Computed values

NiMnFeS4 (#74) | r2SCAN | site magnetic moment (max.): 3.54 Bohr magnetons | volume magnetization μ0M: 0.10 T | absolute spin polarisation at the Fermi level: 97 % | ferromagnetic stabilization energy relative to the lowest competing magnetic order: -150 meV per magnetic atom
Mn3Co8Si5 (#221) | r2SCAN | site magnetic moment (max.): 3.19 Bohr magnetons | volume magnetization μ0M: 1.15 T | absolute spin polarisation at the Fermi level: 100 % | ferromagnetic stabilization energy relative to the lowest competing magnetic order: 90 meV per magnetic atom